1. clean Ta(110), surface Ta atom (bonded to 10 Ta, and to Ti of the adsorbate; level with the adsorbate-free surface's top heavy atom) beside the adsorbed product of the step Ti(NMe2)4 → Ti(NMe2)3* + NMe2*, coverage 0.81 × 10¹⁴ cm⁻²: r2SCAN ΔSCF on r2SCAN+rVV10 geometries (remark: its lab check passed, but had no case like this; the product may have lower forms) Ta 4f7/2 binding energy (referenced to the Fermi level, calibrated to one measured line) 21.76 eV, binding energy offset of the tantalum 4f7/2 photoemission peak from the substrate's own peak 0.19 eV, initial-state contribution to the Ta 4f7/2 core-level shift relative to the substrate peak 0.22 eV, final-state component of the Ta 4f7/2 CLS (referenced to the substrate line) -0.03 eV